First-principles data

formula  functional  result
Tl/ZnS(110) Schottky contact  r²SCAN  interface energy E_int 0.405 J m-2
W/ZnTe(001) Schottky contact  r²SCAN  interface energy E_int 2.26 J m-2
NiSi on CdSe(0001)  r²SCAN  interface energy E_int 1.42 J m-2
Cd/Si(110) Schottky contact  r²SCAN  interface energy E_int 0.808 J m-2
Y/In2AsP(001) Schottky contact  r²SCAN  interface energy E_int -3.67 J m-2
RhGe/InGaAs2(001) Schottky contact  r²SCAN  interface energy E_int 0.952 J m-2
Y3Si5/InP(110) Schottky contact  r²SCAN  interface energy E_int -0.0790 J m-2
Ag/Re  r²SCAN  interfacial energy γ 1.59 J m-2; interfacial work of separation 2.07 J m-2
Pt2Ge/InP(110) Schottky contact  r²SCAN  interface energy E_int 0.340 J m-2
HfSi/ZnS(001) Schottky contact  r²SCAN  interface energy E_int -0.225 J m-2
VSi2 on Si(111)  r²SCAN  interface energy E_int 1.92 J m-2
TiSi2/CdSe(0001) Schottky contact  r²SCAN  interface energy E_int 0.719 J m-2